DFT results

Calculations on a surface Mo atom (bonded to 10 Mo, and to O of the adsorbate; 0.1 Å above the adsorbate-free surface's top heavy atom; one of 2 alike) beside intact adsorbed SiPh(OMe)3 on bare Mo(110) (coverage 0.65 per nm²) with r2SCAN+rVV10 yield a minimum bond distance r_min(Mo–Mo) of 2.71 angstrom, a d_max(Mo–Mo) of 3.18 angstrom and a r(Mo_surf–O_ads) of 2.27 angstrom.